Computed values

Task: estimate the rev-vdW-DF2 result for the reaction MoCl5(g) + 5/2 H2(g) → Mo(s) + 5 HCl(g) (remark: this method missed its lab check, putting depositions too far uphill).
Answer: ZPE-uncorrected reaction energy (electronic energies only) 0.67 eV, Gibbs free energy change at 200 °C for gaseous reactants and products each at 1 bar -0.34 eV, Gibbs free energy change at 300 °C for gaseous reactants and products each at 1 bar -0.55 eV and Gibbs free energy change at 400 °C for gaseous reactants and products each at 1 bar -0.76 eV

Task: estimate the rev-vdW-DF2 result for the reaction Ru(acac)2(CO)2(g) + 6 H2O(g) → Ru(s) + 12 CO(g) + 13 H2(g) (acac: acetylacetonate) (remark: this method missed its lab check, putting depositions too far uphill).
Answer: ZPE-uncorrected reaction energy (electronic energies only) 18.61 eV, Gibbs free energy change at 200 °C for gaseous reactants and products each at 1 bar 3.61 eV, Gibbs free energy change at 300 °C for gaseous reactants and products each at 1 bar 1.15 eV and Gibbs free energy change at 400 °C for gaseous reactants and products each at 1 bar -1.32 eV